First-principles data

one CH4 molecule on free-standing monolayer h-BN with a triangular nine-atom hole (six B and three N) whose 9 rim atoms each carry one H, at the transition state for passing through / r²SCAN+rVV10 / harmonic frequency of the adsorbate's highest mode (frozen substrate) 3150 cm-1 / guest harmonic frequency ω (mode 2 in descending order, sheet held rigid) 3137 cm-1 / 3rd highest harmonic wavenumber of the guest with the sheet frozen 3137 cm-1 / harmonic vibrational wavenumber ν̃ of the guest, 4th highest mode, host atoms frozen 3030 cm-1 / harmonic vibrational wavenumber ν̃ of the guest, 5th highest mode, host atoms frozen 1571 cm-1 / harmonic vibrational wavenumber ν̃ of the guest, 6th highest mode, host atoms frozen 1534 cm-1